Calculated properties

Calculations on a surface Ga atom (bonded to 5 O, and to Cl of the adsorbate; 1.8 Å below the adsorbate-free surface's top heavy atom) beside reacted SiMe3Cl (split into C3H9Si (on O) and Cl (on Ga)) on hydroxylated β-Ga2O3(010), with 5.8 terminal OH and 5.8 bridging OH per nm² (coverage 0.73 per nm²) with r²SCAN on r²SCAN+rVV10 geometries (remark: other products may be lower) yield a ground-state partial charge on Ga from Bader analysis of 1.95 e and a Ga Bader charge (core-hole state, incl. hole charge) of 2.33 e.